At the HSE06 on r²SCAN+rVV10 geometries level, polar orthorhombic (Pca21) HfO2 with La on 6.25% of the cation sites and Nb on 6.25% of the cation sites (stress-free, one quasi-random Hf28La2Nb2O64 cell) (remark: not checked against measurements) shows a calculated band-gap energy (counting any defect levels) of 4.59 eV.